Calculated properties

perovskite-type BInSc3 by r²SCAN -> formation enthalpy -0.49 eV per atom
TiTa4W4Sn intermetallic (R3m, rhombohedral) by HSE -> calculated E_gap 0.00 eV
BLiO2 (Pca21, orthorhombic) by r²SCAN -> r2SCAN Boltzmann-transport lattice thermal conductivity κ_l along the best-conducting direction at 300 K 27.63 W/(m K)
Ce2N2Pb2Se3 (R-3m, rhombohedral) by r²SCAN -> mean atomic volume 23.1 A^3/atom
yttrium copper silicide YCu2Si2 (I4/mmm, tetragonal), (103) face by r²SCAN -> surface energy per unit area 1.42 J/m2
C4Cl2Hf5 (P-3m1, trigonal) by r²SCAN -> net spin moment 0.00 μB per atom
magnesium tungsten molybdenum nitride MgWMoN4 (R3m, rhombohedral) by r²SCAN -> mean atomic volume 9.6 A^3/atom
Cd2Ni2O8SbSn (P2/m, monoclinic) by r²SCAN -> mass density 6.60 g/cm3, ΔE vs. competing phases 74 meV atom⁻¹, atomisation energy per atom 4.23 eV per atom, total density of states (TDOS) at E_F 0.02 per eV per atom
HgTi2O5 (P-1) by r2SCANh -> total (electronic + ionic) dielectric constant 9.6
magnesium gallium nitride Mg3Ga3N5 (P2/m, monoclinic) by HSE -> mean atomic volume 11.8 A^3/atom
ordered In0.5Ga0.5O (R-3m, rhombohedral) by r²SCAN -> net spin moment 0.00 μB per atom
zinc antimonide ZnSb2 (P21/c, monoclinic), temperature: 600, bands: hse06, carriers: electrons, doping: 19 by strained cells' levels (r2SCAN, without spin-orbit coupling) -> conduction-band deformation potential 2.4 eV
ordered Sr0.5Ca0.5O2 (C2/m, monoclinic) by HSE -> calculated direct gap E_g^dir 4.90 eV, calculated E_g (with SOC) 4.90 eV
zinc rhodium selenide ZnRh2Se4 (Fd-3m, cubic) by r2SCAN+rVV10 -> bulk modulus 99 GPa
Tl2CdSiTe4 (I-42m) by r²SCAN -> mass density 6.72 g/cm3, atomisation energy per atom 2.74 eV per atom; vs lab value: density 7.075 g/cm³ (tetragonal, X-ray density)
RbAu2Ga intermetallic (Pmna, orthorhombic) by r2SCAN, intrinsic part, bands filled at 300 K -> unconventional spin Hall conductivity (r²SCAN, spin polarisation along the spin flow) 75 ħ/e S/cm, r2SCAN SHC 37 ħ/e S/cm